Calculated properties

We ran PBEsol+DMFT on the Li_Co defect in Heusler Co2MnSi (#225) (1 out of 16) and found that its maximum long-time d-shell magnetic moment in the paramagnetic phase is 3.308 μB and its maximum instantaneous local moment of a d shell is 3.502 μB.

We ran PBEsol+DMFT on PtNi (#141) and found that its maximum long-time d-shell magnetic moment in the paramagnetic phase is 0.295 μB, its maximum instantaneous local moment of a d shell is 1.056 μB and its effective mass enhancement is 1.558.

We ran PBEsol+DMFT on Lu3NiAl3Ge2 (P-62m) and found that its maximum long-time d-shell magnetic moment in the paramagnetic phase is 0.062 μB, its maximum instantaneous local moment of a d shell is 1.000 μB and its effective mass enhancement is 1.053.

When Co3Nb (0001) (#166) (8.2-Å-thick slab) is calculated with PBEsol+DMFT, the maximum long-time d-shell magnetic moment in the paramagnetic phase is 0.535 μB, the maximum instantaneous local moment of a d shell is 1.764 μB and the effective mass enhancement is 1.717.

We ran PBEsol+DMFT on CrTiP (#189) and found that its maximum long-time d-shell magnetic moment in the paramagnetic phase is 0.234 μB, its maximum instantaneous local moment of a d shell is 1.918 μB and its effective mass enhancement is 1.272.

When the neutral V_Ti defect (site 2 of 3) in Ti3LiO6 (#146) (40-atom simulation cell) is calculated with PBEsol+DMFT, the maximum long-time d-shell magnetic moment in the paramagnetic phase is 0.052 μB and the maximum instantaneous local moment of a d shell is 1.174 μB.

We ran PBEsol+DMFT on the Cu_Fe defect in Heusler Co2FeGe (#225) (1 out of 8) and found that its maximum long-time d-shell magnetic moment in the paramagnetic phase is 2.612 μB and its maximum instantaneous local moment of a d shell is 2.795 μB.

We ran PBEsol+DMFT on the (010) surface of PtNi3 (C2/m) (3.9 Å film) and found that its maximum long-time d-shell magnetic moment in the paramagnetic phase is 0.710 μB, its maximum instantaneous local moment of a d shell is 1.050 μB and its effective mass enhancement is 3.255.

When Li3SbNi2O6 (C2/m) is calculated with PBEsol+DMFT, the maximum long-time d-shell magnetic moment in the paramagnetic phase is 1.880 μB and the maximum instantaneous local moment of a d shell is 1.911 μB.

We ran PBEsol+DMFT on CuAgAu2O4 (P21/m) and found that its maximum long-time d-shell magnetic moment in the paramagnetic phase is 0.007 μB, its maximum instantaneous local moment of a d shell is 0.306 μB and its effective mass enhancement is 1.000.

We ran PBEsol+DMFT on MnFe2Al (F-43m) and found that its maximum long-time d-shell magnetic moment in the paramagnetic phase is 2.278 μB and its maximum instantaneous local moment of a d shell is 2.872 μB.

When Rb3RhF6 (P-1) is calculated with PBEsol+DMFT, the maximum long-time d-shell magnetic moment in the paramagnetic phase is 0.000 μB and the maximum instantaneous local moment of a d shell is 0.795 μB.